When HfCl4 adsorbed on a full inhibitor layer of HCOOH (bound by HCOOH + OH* → CHO2* + H2O; 4.1 per nm²) on amorphous SiO2 with 4.1 OH/nm² (lateral cell area: 1.45 nm²) is calculated with transition-state theory on r2SCAN+rVV10 (remark: not checked against measurements; one patch of a glass that a learned potential made; the slab has a lower form; with estimated vibrations), the Arrhenius activation energy of molecular desorption at 250 °C is 1.30 eV, the log10 of the attempt frequency for molecular desorption in s⁻¹ at 250 °C is 18.0, the log10 of the molecular desorption rate constant in s⁻¹ at 150 °C is 2.5, the log10 of the molecular desorption rate constant in s⁻¹ at 250 °C is 5.5 and the log10 of the molecular desorption rate constant in s⁻¹ at 350 °C is 7.5.
When MoCl5 adsorbed on a full inhibitor layer of hexafluoroacetylacetone (enol) (bound by Hhfac → C5HO2F6* + ½ H2; 2.0 per nm²), less one molecule per cell, on bare tungsten(110) (lateral cell area: 1.48 nm²) is calculated with transition-state theory on rev-vdW-DF2//r2SCAN+rVV10 (remark: not checked against measurements; with estimated vibrations), the Arrhenius activation energy of molecular desorption at 400 °C is 5.11 eV, the log10 of the molecular desorption rate constant in s⁻¹ at 250 °C is -30.6, the log10 of the molecular desorption rate constant in s⁻¹ at 400 °C is -19.6 and the log10 of the molecular desorption rate constant in s⁻¹ at 550 °C is -12.6.
We ran transition-state theory on ωB97M-V//r2SCAN+rVV10 on bis(cyclopentadienyl)ruthenium adsorbed on a full inhibitor layer of acetylacetone (enol) (bound by Hacac + NH2* → C5H7O2* + NH3; 3.4 per nm²) on amorphous Si3N4 with 4.3×10¹⁴ cm⁻² NH2 and 4.3×10¹⁴ cm⁻² NH (lateral cell area: 1.16 nm²) (remark: not checked against measurements; one patch of a glass that a learned potential made; the slab has a lower form; with estimated vibrations) and found that its Arrhenius activation energy of molecular desorption at 250 °C is 0.61 eV, its log10 of the molecular desorption rate constant in s⁻¹ at 150 °C is 9.0, its log10 of the molecular desorption rate constant in s⁻¹ at 250 °C is 10.4 and its log10 of the molecular desorption rate constant in s⁻¹ at 350 °C is 11.4.
When trichloro(cyclopentadienyl)hafnium adsorbed on a full inhibitor layer of (dimethylamino)trimethylsilane (bound by SiMe3(NMe2) → SiC5H14N* + ½ H2; 1.9 per nm²), less one molecule per cell, on bare Ru(0001) (1.57 nm² cell) is calculated with transition-state theory on r2SCAN+rVV10 (remark: not checked against measurements; with estimated vibrations), the Arrhenius activation energy of molecular desorption at 250 °C is 2.79 eV, the log10 of the attempt frequency for molecular desorption in s⁻¹ at 250 °C is 19.1, the log10 of the molecular desorption rate constant in s⁻¹ at 150 °C is -14.2, the log10 of the molecular desorption rate constant in s⁻¹ at 250 °C is -7.8 and the log10 of the molecular desorption rate constant in s⁻¹ at 350 °C is -3.5.